Simulation summary

| crystal | space group | system | functional | remark | result | lab value |
|---|---|---|---|---|---|---|
| Al5Ga3Te4Se4 | - | neutral Al on the Ga site (next to 1 Al and 3 Se) in a sheet, 32-atom supercell | PBEsol | - | electron affinity (EA) 3.8 eV | - |
| ordered Cd0.25Mg0.75O | Cm | (010)-oriented surface, 6.7 Å thin film | PBE | - | surface energy 1.1 J/m² | - |
| TaTiRu2 | P4/mmm | (110) surface, 4.3 Å film | PBEsol | - | mean nearest-neighbor separation 2.542 Å; film thickness t from the outermost nuclear positions 2.166 Å; minimum nearest-neighbour distance 2.538 Å | - |
| nickel cobalt sulfide | I41/amd | Pb at the Co position, on 1 of 8 sublattice sites | PBE | - | substitution energy 2.6 eV | - |
| Sb8PTe11 | - | 2D form | r2SCAN | doubtful | E_vac − EF 5.1 eV | - |
| Ti2HgSn | Pmmm | (110) surface, 9.7 Å film | PBEsol | - | mean nearest-neighbor separation 2.865 Å; film thickness t from the outermost nuclear positions 8.029 Å; minimum nearest-neighbour distance 2.832 Å | - |
| PZT 50/50 | P4mm | neutral Zr self-interstitial, 30-atom supercell, referenced to the pure elements | PBEsol | doubtful: it includes the strain energy of another functional's geometry | formation enthalpy 1.4 eV | - |
| Li4SrN2 | I41/amd | (110) surface, 5.4 Å film | PBEsol | - | surface energy 1.2 J/m² | - |
| sodium hexafluorobismuthate | Fm-3m | neutral Bi-site vacancy, 32-atom supercell | r2SCAN | doubtful | total magnetization of the cell 5 Bohr magnetons | - |
| SnSi2Ge3 | Imm2 | (010) surface, 6.1 Å film, hydrogen-capped | PBEsol | - | nucleus-to-nucleus film thickness excluding hydrogen atoms 4.216 Å; closest contact distance among atoms other than hydrogen 2.384 Å | - |
| HfSiO4 | P63mc | (10-10) surface, 5.1 Å film | HSE06@PBE | - | electron affinity (EA) 2.5 eV | - |
| InGaTe5 | I-4 | (100)-oriented surface, 4.0 Å thin film | PBEsol | - | mean nearest-neighbor separation 2.709 Å; film thickness t from the outermost nuclear positions 2.672 Å; minimum nearest-neighbour distance 2.617 Å | - |
| BiSb3S2Te4 | Cm | - | PET-OMAD-S (machine-learned potential) | without LO-TO splitting | highest optical phonon frequency at Γ 230 cm⁻¹ | - |
| ε-Ti2N | P42/mnm | (001) surface, 6.1 Å film | r2SCAN | doubtful: it includes the strain energy of another functional's geometry | surface energy 2.8 J/m² | - |
| InAlPSb | P3m1 | - | PBE | - | density of states within about 0.2 eV of the Fermi energy 0.071 states/eV per atom | - |
| MgBi2TiS6 | R3 | Cd substituting for Bi (site 2 of 2), 1 in 6 | LDA | doubtful: it includes the strain energy of another functional's geometry | substitution energy 0.4 eV | - |
| Sc4FeCo3Rh4 | P2/m | - | PBE | - | cell volume per atom 15 Å3/atom | - |
| SnGe2 | Cm | - | GFN1-xTB (tight binding) | - | cell volume per atom 27 Å3/atom | - |
| SrPdCdGa2 | P4/nmm | (100)-oriented surface, 8.8 Å thin film | PBEsol | - | mean nearest-neighbor separation 2.681 Å; film thickness t from the outermost nuclear positions 7.553 Å; minimum nearest-neighbour distance 2.406 Å | - |
| CdI2-type iron(II) iodide | - | - | rVV10 | - | theoretical bandgap 0.0 eV | - |
| ScGa3O6 | Cm | neutral Ga-site vacancy (site 1 of 3), 30-atom supercell, referenced to the pure elements | LDA | doubtful: it includes the strain energy of another functional's geometry | formation enthalpy 9.3 eV | - |
| ordered SnTe0.5Se1.5 | C2/m | - | PBE+D3(BJ) | - | cell volume per atom 27 Å3/atom | - |
| InVO3 | Pnma | (001)-oriented surface, 7.8 Å thin film | PBEsol | - | theoretical bandgap 0.0 eV | - |
| ZrMo2O8 | P-3m1 | sheet, 2 layers | PBE0@PBE | - | electron affinity (EA) 4.7 eV | - |
| D019 Ni3Sn | - | (0001)-oriented surface, 4.2 Å thin film | PBEsol | - | surface energy 1.6 J/m² | - |
| Hf2ZrTiN4 | P2/m | - | r2SCAN | - | density of states within about 0.4 eV of the Fermi energy 0.370 states/eV per atom | - |
| A-lanthanum oxide | - | (0001)-oriented surface, 12.1 Å thin film | PBEsol | - | surface energy 0.8 J/m² | - |
| chromium(II) fluoride | P21/c | (010)-oriented surface, 6.9 Å thin film | HSE06 | - | total magnetic moment per atom 1.3 μB per atom | - |
| Cu3Au-type MnNi3 | - | - | PBEsol | - | lattice parameter a 3.505 Å; crystal density 8.911 g/cm³; mean nearest-neighbor separation 2.478 Å; minimum nearest-neighbour distance 2.478 Å | a = 3.58 Å (cP4) |
| lithium aluminate | P41212 | (001)-oriented surface, 7.8 Å thin film | revTPSS | - | E_vac − E_VBM 6.3 eV | - |
| fluorite-type strontium fluoride | - | (311)-oriented surface, 10.6 Å thin film | HSE06@PBE | - | E_vac − E_VBM 8.7 eV | SrF2 (Fm-3m): ionisation energy 10.96 eV (printed as work function, Fermi energy plus half the gap) |
| ordered Zr0.5Ti0.5O2 | I-4m2 | (100)-oriented surface, 5.8 Å thin film | PBEsol | - | electron affinity (EA) 4.0 eV | - |